mBEEF predicts that MoAlO2 (space group No. 166) (at 12 GPa) has a calculated electronic band gap of 0.00 eV.
PET-OMat-S (machine-learned potential) gives Gd2Ni8SnGe (space group Immm) a volume of 14.8 Å3/atom.
DFT-HSE06 gives InAlO3 (space group No. 221) a calculated electronic band gap of 0.00 eV.
DFT-PBEsol predicts that RaMgAsH (space group P3m1) has a ΔHf of -0.76 eV/atom.
mTASK predicts that Pb2Zn2SSe3 (space group P3m1) has a calculated electronic band gap of 2.07 eV.
In the lab, SiC (P63mc) shows a formation enthalpy of -65.2 kJ/mol (6H, 298 K). WC predicts that 6H-silicon carbide (space group No. 186) (P63mc symmetry prior to optimization) has a ΔHf of -0.26 eV/atom.
DFT-r2SCAN gives CrN (chromium nitride) (space group No. 139) ([100] axis strained uniaxially by -2%) a magnetization M of 0.00 μB per atom.
DFT-PBEsol predicts that Hf3Zr2NbN6 (space group No. 156) has a ΔHf of -1.75 eV/atom.